Simulation summary

Calculations on Co2N (1 0 0) [#58] (10.6 Å film) with WC (remark: doubtful: it includes the strain energy of another functional's geometry) yield a surface energy of 3.20 J/m².
With r2SCAN+D3(BJ)-ATM, we obtain for Se_Br in Br2INa [#194] (1 in 16) a substitution energy of 1.69 eV.
Calculations on the (10-10) surface of TaRh3 [P63/mmc] (9.5 Å film) with r2SCAN (remark: doubtful) yield a density of states within about 0.2 eV of the Fermi level of 0.747 states/eV per atom.
Calculations on LiNa3S4 [#21] with PBEsol yield a mean distance from Na to its 4 nearest neighbours of 2.783 Å.
Calculations on RuV7 [#139] with HSE06 yield a density of states within about 0.2 eV of the Fermi level of 0.843 states/eV per atom.
Calculations on P_O (3-fold site) in cotunnite HfO2 (1 in 16) with PBEsol yield a net spin moment of the cell of 1 μB and a largest spin moment on one atom of 0.388 μB.
Calculations on Zn_Si (4-fold site) in InLa2Pt4Si3 [#21] (1 in 9) with r2SCAN yield a density of states within about 0.4 eV of the Fermi level of 0.496 states/eV per atom.
With PBEsol, we obtain for Ga_Pd in delafossite CoO2Pd (1 in 7) a density of states within about 0.4 eV of the Fermi level of 0.284 states/eV per atom.
Calculations on BaFeP (1 0 0) [#129] (5.7 Å film) with PBEsol yield a work function of 2.59 eV.
With r2SCAN, we obtain for Cu substituting for Ni (site 2 of 2) in Ni3GeS2Se2 [C2] (1 in 12) a density of states within about 0.4 eV of the Fermi level of 0.753 states/eV per atom.
Calculations on LiScRhSb [F-43m] with vdW-DF-cx yield a computed widest gap near the Fermi level of 0.899 eV and a computed gap between filled and empty levels of 0.899 eV.
With HSE06, we obtain for CHf2InTi [#10] a density of states within about 0.4 eV of the Fermi level of 0.502 states/eV per atom.
Calculations on Br3FeTl (0 1 0) [#62] (3.8 Å film) with PBEsol yield a mean distance to the nearest neighbour of 2.542 Å, a distance between the film's outermost nuclei of 3.047 Å and a shortest distance between two atoms of 2.395 Å.
Calculations on CoIr2Ru [#8] with PBEsol yield a density of states within about 0.2 eV of the Fermi level of 1.223 states/eV per atom, a mean Fermi velocity of 3.354 10⁵ m/s, a spin polarisation near the Fermi level of 13.25 % and a largest spin moment on one atom of 1.143 μB.
With r2SCAN, we obtain for the (110) surface of Rb2NbF2Br4 [C2/m] (5.9 Å film) a surface energy of 0.07 J/m².
Calculations on NbWMo3 [I4mm] with HSE06 yield a computed band gap of 0.00 eV.
With optPBE-vdW, we obtain for Hf2Ir2CoNiAl2 [P-4m2] a density of states within about 0.4 eV of the Fermi level of 0.529 states/eV per atom, a spin polarisation near the Fermi level of 10.55 % and a largest spin moment on one atom of 1.020 μB.
Calculations on Ga4La9 (1 0 1) [#87] (14.0 Å film) with PBEsol yield a work function of 2.84 eV.
Calculations on BaFGaSb [#129] with HSE06 (remark: doubtful: it includes the strain energy of another functional's geometry) yield an energy of formation of -1.83 eV per atom.
With r2SCAN+rVV10, we obtain for Ni_Zn in Ga3La2Rh4Zn [#115] (1 in 4) a substitution energy of 0.96 eV.
With PBEsol, we obtain for GeSi2 (0 0 1) [#53] (11.0 Å film, hydrogen-capped) a computed band gap of 0.79 eV.
Calculations on CaGaIr2Y [#5] with r2SCAN yield a lattice constant a of 7.043 Å, a lattice constant b of 8.648 Å and a lattice constant c of 4.041 Å.
With HSE06, we obtain for the (100) surface of CaAg4Zn2 [I4/mmm] (10.4 Å film) a work function of 3.88 eV.
Calculations on Ta_Y in Pt2ScY [#11] (1 in 8) with r2SCAN+SOC (remark: doubtful: it includes the strain energy of another functional's geometry) yield a substitution energy of 1.83 eV.